Computed values

## substitutional thorium impurity at the Σ5 (210)[001] symmetric tilt grain boundary in face-centered cubic iridium, coverage of 1 Th per 0.17 nm² of grain boundary, strained in tension perpendicular to the boundary at 0 K without Poisson contraction, 30-site bicrystal supercell with a smallest lateral dimension of 3.9 Å and boundaries separated by 13 Å
r2SCAN meta-GGA results
mean lateral stress (at the highest normal stress, tension positive): 10.9 GPa
shear stress on the boundary plane (at the highest normal stress): 0.0 GPa

## Σ9 (114)[1-10] symmetric tilt grain boundary in bcc W, uniaxial tensile strain along the GB normal, no Poisson contraction, 0 K, 34-site bicrystal, narrowest width 4.5 Å, GB separation 13 Å, cutoff energy 450 eV
r2SCAN meta-GGA results
mean lateral stress (at the highest normal stress, tension positive): 18.7 GPa
shear stress on the boundary plane (at the highest normal stress): 0.0 GPa

## Bi substituting for Al at the Σ7 (321)[-111] symmetric tilt grain boundary in fcc Al, coverage of 1 Bi per 0.30 nm² of grain boundary, strained in tension perpendicular to the boundary at 0 K without Poisson contraction, 52-site bicrystal supercell with a smallest lateral dimension of 4.9 Å and boundaries separated by 14 Å
r2SCAN meta-GGA results
remark: a rearranged structure's, as it gave way in part first, so it may depend much on the loading steps
mean lateral stress (at the highest normal stress, tension positive): 3.7 GPa
shear stress on the boundary plane (at the highest normal stress): 0.0 GPa

## Σ3 (111)[1-10] symmetric tilt grain boundary in bcc Mo, uniaxial tensile strain along the GB normal, no Poisson contraction, 0 K, 30-site bicrystal, narrowest width 4.5 Å, GB separation 14 Å, cutoff energy 450 eV
r2SCAN meta-GGA results
mean lateral stress (at the highest normal stress, tension positive): 26.0 GPa
shear stress on the boundary plane (at the highest normal stress): 0.0 GPa

## a perfect crystal of fcc Cu, pulled normal to (111) at 0 K with the lateral lattice held and no shear, in its smallest cell, which allows no slip
r2SCAN meta-GGA results
mean lateral stress (at the highest normal stress, tension positive): 9.3 GPa